Simulation summary

With r²SCAN+rVV10, we obtain for the PtSTe/GaSe vdW heterojunction a binding energy of 12.96 meV/Å², a spacing of 3.795 Å and an interface dipole of 0.011 eV.

Calculations on GaTe on HgI2 with r²SCAN+rVV10 yield a binding energy of 9.35 meV/Å², a spacing of 3.811 Å and an interface dipole of -0.078 eV.

With r²SCAN+rVV10, we obtain for the phosphorene/ZrNI vdW heterojunction a binding energy of 16.87 meV/Å², a spacing of 3.663 Å and an interface dipole of 0.117 eV.

With r²SCAN+rVV10, we obtain for the GaSe/HfS$_2$ vdW heterojunction a binding energy of 13.00 meV/Å², a spacing of 3.489 Å and an interface dipole of -0.059 eV.